O5Ta2 (Cmmm) (+1.8% [100]/[010] shear strain) was studied in DFT-PBEsol (remark: doubtful), where its lattice thermal conductivity at 300 K, averaged over x, y and z equals 11.93 W/m·K and its mean κ_lat of the monoisotopic crystal at T = 300 K equals 11.94 W/m·K. As measured, O5Ta2 (phase not stated) has a thermal conductivity of 0.2 W/(m K) (thin film coating, photothermal displacement).
Within DFT-PBEsol, AgCuLaZn3 (P-6m2) is found to have an enthalpy of formation of -0.28 eV/atom.
B3InP2Sb2 (C2) was studied in DFT-PBEsol, where its enthalpy of formation equals 0.20 eV/atom.
AlF5KRb (Pmmm) was studied in PET-MAD-S 1.6 (machine-learned potential), where its enthalpy of formation equals -3.54 eV/atom.